Computed values

compound; case; method; remark; result
single H2 on free-standing 1L 1H-MoS2 (one molecule) with one Mo and all six of its S neighbours missing; chemisorbed in dissociated form; r2SCAN+rVV10; one such state, which may not be the lowest; theoretical occupied–unoccupied gap at the Brillouin-zone centre (74-atom periodic sheet) 0.34 eV
one Ar atom on free-standing monolayer 1H-WSe2 with one Se vacancy in the upper face; at the transition state for passing through; HSE06-D3(BJ) on r2SCAN+rVV10 geometries; "bonds of the sheet break open; new bonds form within the sheet"; theoretical occupied–unoccupied gap at the Brillouin-zone centre (80-atom periodic sheet) 0.71 eV